First-principles data

r²SCAN predicts that an In atom (neighbours O at 2.05, 2.06, 2.13 and 2.39 Å; H at 1.91 Å; nearest metal Zn at 3.17 Å; 1.86 Å from the defect) at an O vacancy holding one H (charge +1; as H on metal; the missing O was bonded to 3 In and 1 Ga; nearest metals In at 1.9 Å, In at 2.1 Å, Ga at 2.4 Å, In at 2.4 Å and Ga at 3.3 Å) in InGaZnO₄ in the amorphous phase (remark: not checked against measurements; a learned potential made the glass; includes a lasting rearrangement of the glass; without the cell's charged background, about 0.2 eV higher per unit of positive charge; with the core hole its sign may differ) has an In 1s BE shift (initial state only) vs. mean In BE of the defect-free film of 0.45 eV and an initial-state chemical shift of the In 1s XPS binding energy from the same atom's defect-free value of 0.56 eV.
rev-vdW-DF2 predicts that the band of the antisymmetric C-H stretch of CH3 bonded to N (the lower in wavenumber of 2 such; 5 modes per cell) at the reacting site after the step Si-H* + Hf(NEtMe)4 → Si-Hf(NEtMe)3* + HNEtMe on H-terminated Si(100)-(2×1) (one H per dimer atom) (computational cell 1.2 nm² in area) (remark: not checked against measurements; the product may have lower forms) has an integrated IR absorption intensity per cell, polarised along the surface normal of 40 km/mol.
HISS gives Al_C in diamond (carbon) (net spin moment: 1 μB for charge 0, 0 μB for charge -1) (remark: from an extrapolated curve; such barriers missed their lab check, and real ones can be far lower) a classical h⁺ capture barrier (CCD curve crossing, q_initial = -1) of 0.80 eV.
optB88-vdW//rev-vdW-DF2 gives the reaction CHCHCCH* + O* → CHCCHC* + OH* on Ru(10-11) (remark: the same calculation in rev-vdW-DF2 missed its lab check) an activation barrier with respect to the separately adsorbed reactants of 1.45 eV.
r2SCAN ΔSCF predicts that an O atom (neighbours Ga at 1.88 Å (which has 4 O), In at 2.05 Å (5 O), Zn at 2.18 Å (5 O), In at 2.22 Å (6 O)) in amorphous phase of In-Ga-Zn-O with 10:1:1 cation stoichiometry (quenched structure 4, no defects) (remark: not checked against measurements; a learned potential made the glass) has a core-electron binding energy shift ΔCEBE of O 1s from the O mean in the defect-free film of 0.16 eV.
ωB97M-V//ωB97X-D3(BJ) gives the reaction GeCl₂(NH₃)⁺(g) → GeCl₂(g) + NH₃⁺(g) (remark: not checked against measurements) a dissociation energy D_0 of 2.28 eV.
DD-r2SCAN gives C_O in monoclinic hafnium(IV) oxide in P2₁/c (O site with 4 Hf ligands, mean bond length 2.20 Å, net spin moment 1 μB when the charge is +1 and 0 μB when it is 0, metastable geometry at charge +1) (remark: one charge is never the lowest (negative U); the host also self-traps holes; such values missed their lab check) an emission linewidth at 0 K for hole capture by the 0 charge state of 0.54 eV.
vdW-DF2 gives isobutane adsorbed on bare Cu(111) (undissociated, 1.14 molecules/nm²) (remark: the same calculation in r2SCAN+rVV10 missed its lab check) a ΔE_ads (negative means binding) of -0.34 eV.
GGA-PBEsol gives V_O in an amorphous-Al₂O₃ stack between TiN(001) electrodes (at interface 1, 2.2 Å away from the last atomic plane of the electrode, bonded to 3×Al and 1×Ti, 8.6×10¹³ cm⁻²) (remark: one site in one model) an electrons donated by the defect to the electrode (Bader) of 0.17.
HSE06 on r2SCAN geometries gives an O atom (bonded to 2 In and 1 Ga; 3.32 Å from the defect) at interstitial H (charge -1; as a hydroxyl; nearest metals Ga at 2.4 Å, Ga at 2.5 Å, Ga at 2.5 Å, Ga at 2.8 Å and In at 2.9 Å) in amorphous ternary oxide containing indium and gallium in a mole ratio of 1 to 1 (remark: such values missed their lab check; a learned potential made the glass; it may ionize in a larger cell; metals trap two of the electrons, and in HSE06 such forms are almost never as stable as charge +1; includes a lasting rearrangement of the glass) a NQCC C_Q for ¹⁷O of 4.93 MHz.
HSE06 (partly with r2SCAN force constants) + T-matrix gives As_In in zinc blende indium monophosphide in F-43m (charge state +2) (remark: not checked against measurements; the defect's scattering is probably a little low; a weak resonance can come from the cell's size) a resonant frequency of phonon–defect scattering of 3.0 THz.
r2SCAN+rVV10 predicts that the etch step HCl(g) → Cl (on 1 Ir) + H (on 1 Ir) (HCl breaking its H-Cl bond) on clean Ir(111) surface (periodic surface cell, 1.02 nm² in area) has a Bader charge of the reacting Cl atom in the activated complex of -0.30 e and a Bader charge of the reacting H atom in the activated complex of 0.31 e.
ωB97M-V//ωB97X-D3(BJ) gives the gas-phase ion-pair formation e⁻ + Mo(OEt) → Mo⁺ + OEt⁻ + e⁻ (remark: not checked against measurements) an Eth (thermochemical, 0 K) of 8.36 eV.
LC-ωPBE-D3(BJ)/SMD//B3LYP-D4 with no outer waters gives the reaction [In(H₂O)₆]³⁺ + H₂PO₂⁻ ⇌ [In(H₂PO₂)(H₂O)₅]²⁺ + H₂O in aqueous solution (ligand, in any protonation state: hypophosphite) (remark: the same calculation in ωB97M-V/SMD missed its lab check; the method's mean absolute error on like measurements is 8.8 log units) a log10 of the complex formation constant at 25 °C of 11.6.
r²SCAN predicts that Pt on Ti's site in TiC in Fm-3m (remark: not checked against measurements) has a solution energy of Pt relative to bulk Pt and bulk Ti of 4.71 eV.
r2SCAN+rVV10 predicts that SiMe4 adsorbed on fluorinated monoclinic ZrO2(-111), with 18.0 F per nm² (undissociated, 0.75 molecules/nm²) (remark: the surface is metastable, as it has a lower form) has an E_def,surf of 0.06 eV, a distortion energy of the adsorbate, E_dist,ads of 0.03 eV, an interaction energy between the distorted adsorbate and distorted surface of -0.52 eV and a change in nonlocal dispersion energy on adsorption of -0.33 eV.